First-principles data

Pb5S2SeTe2 [Imm2, #44], (010) facet, 9.3 Å thick film | hybrid DFT (HSE06) | mean distance to the nearest neighbour: 2.935 Å | distance between the film's outermost nuclei: 6.444 Å | shortest distance between two atoms: 2.802 Å
HfZr5AlAs2 [Amm2, #38] | DFT (PBEsol) | longitudinal speed of sound in a polycrystal: 5.345 km/s | transverse speed of sound in a polycrystal: 2.964 km/s | elastic Debye temperature: 364.2 K
V2CAs2 [R-3m, #166], 2D sheet, 2 layers thick | mBEEF | work function: 5.31 eV
InAl3As3Sb [Cm, #8], (010) facet, 6.3 Å thick film | mBEEF | calculated band gap: 0.67 eV
ScCuSe2 [P3m1], (11-20) surface, 3.9 Å film | hybrid DFT (HSE06) | calculated smallest direct gap: 2.402 eV
WCo3 [I4/mmm], (100) surface, 7.1 Å film | DFT (r2SCAN) (remark: doubtful) | net magnetic moment: 0.76 μB per atom
Hf2VZn [P4/mmm, #123], (110) facet, 6.9 Å thick film | DFT (PBEsol) (remark: doubtful) | net magnetic moment: 0.24 μB per atom
Ni5Cu6 [C2/m, #12], (001) facet, 10.7 Å thick film | DFT (r2SCAN) | work function: 4.41 eV
TiTa4Mo5 [P4/mmm, #123], (110) facet, 9.0 Å thick film | DFT (r2SCAN) | mean distance to the nearest neighbour: 2.706 Å | distance between the film's outermost nuclei: 6.797 Å | shortest distance between two atoms: 2.621 Å
FePd5Cu6 [Immm, #71], (001) facet, 17.2 Å thick film | DFT (r2SCAN) (remark: doubtful: it includes the strain energy of another functional's geometry) | surface energy: 1.56 J/m²
NbPt3S8 [P-3m1, #164] | HSE06+D3(BJ) (remark: doubtful: the cell and its end members may not have kept one structure) | energy of mixing from PtS2 and NbS2 in the P-3m1 structure: 132.2 meV/atom
PbO2 (lead dioxide) [Pnma, #62] | DFT (r2SCAN) | density of states within about 0.4 eV of the Fermi level: 0.548 states/eV per atom